r2SCAN predicts that In2PtZr (Cmcm) has a volume-normalised absorption cross-section of a small spherical particle in water over 400–700 nm of 15 μm²/μm³ and a volume-normalised absorption cross-section of a small spherical particle in water over 700–1350 nm of 4.3 μm²/μm³.
HSE06 predicts that Ir2LaBa3O9 (P6_3/mmc) has a computed E_gap of 0.00 eV.
r2SCAN+U predicts that MnZnAc2O6 (C2/m) has a conduction-band density-of-states effective mass of 0.86 m0, an effective conduction band density of states (300 K) of 2e+19 cm^-3, a separation between the lowest conduction band and the next one of the same spin of 0.58 eV, a hole eff. mass of 1.2 m0, a DOS effective mass m*_DOS (holes) of 5.3 m0 and a N_v at 300 K of 3.1e+20 cm^-3.
r2SCAN+rVV10 shifted to the HSE06 gap predicts that C11H12ClN (P2_1) has a n (E ∥ b, λ = 589 nm) of 1.75, a n(589 nm) for E ⊥ bc of 1.84 and an index of refraction for c-polarized light (589 nm) of 2.08.